DFT results

1. benitoite-type BaSi4O9, Re_Si center (4-fold site), 1-in-8 replacement: DFT (PBEsol) substitutional energy 6.83 eV
2. AuCuAl (Ama2), In_Au center, 1-in-12 replacement: optPBE-vdW (remark: doubtful: it includes the strain energy of another functional's geometry) substitutional energy 1.12 eV
3. Y5As3 (P-31m), Si_As center, 1-in-18 replacement: AM05 (remark: doubtful: it includes the strain energy of another functional's geometry) substitutional energy 1.07 eV
4. BaLa2FeS5 (I4/mcm), Sb_Fe center, 1-in-4 replacement: DFT (PBEsol) (remark: doubtful: it relaxed to a cell whose proportions differ from the given one's by over 8%) substitutional energy 2.24 eV
5. Ti3Rh2Pt2 (C2/m), Fe_Pt center, 1-in-8 replacement: DFT (PBEsol) substitutional energy 1.54 eV
6. 3C-silicon carbide, Cd_Si center, 1-in-27 replacement: DFT (PBEsol) (remark: doubtful) substitutional energy 5.77 eV
7. Hf6MnSn2 (P-62m), Bi_Sn center, 1-in-6 replacement: DFT-LDA (remark: doubtful: it includes the strain energy of another functional's geometry) substitutional energy 0.58 eV
8. TiNi2Al5 (P2/m), Ga substituting for Al (site 3 of 4), 1 in 20: DFT (PBEsol) substitutional energy 0.08 eV
9. C11b Cr2Al (I4/mmm), Be_Al center, 1-in-9 replacement: MACE-MPA-0 (machine-learned potential) substitutional energy 0.81 eV
10. Pd3In2S2 (R-3m), Se_S center, 1-in-8 replacement: SevenNet-l3i5 (machine-learned potential) substitutional energy 0.10 eV
11. Ta3Nb2C2N3 (P3m1), Hf_Ta center (site 1 of 3), 1-in-12 replacement: HSE06 hybrid DFT substitutional energy 0.50 eV
12. MgAg2SnTe4 (I-4), Ga_Sn center, 1-in-5 replacement: HSE06 hybrid DFT substitutional energy 0.20 eV